{"formula": "orthorhombic InAg3O2", "sg": "Cmme, #67", "case": "at 4 GPa", "xc": "r2SCAN", "density of states within about 0.4 eV of the Fermi energy [states/eV per atom]": 0.154}
{"formula": "orthorhombic TiMoN", "sg": "Fdd2, #43", "xc": "r2SCAN", "density of states within about 0.4 eV of the Fermi energy [states/eV per atom]": 0.667, "relative energy E_rel (reference: Imma ordering) [meV per atom]": 2.423}
{"formula": "tetragonal ZrTi3Nb2N6", "sg": "P4/mmm, #123", "xc": "PBEsol", "density of states within about 0.4 eV of the Fermi energy [states/eV per atom]": 0.426}
{"formula": "monoclinic HfZr4NbN6", "sg": "Cm, #8", "case": "+3% biaxial strain in the (001) plane, other dimensions held", "xc": "optB86b-vdW", "density of states within about 0.4 eV of the Fermi energy [states/eV per atom]": 0.381}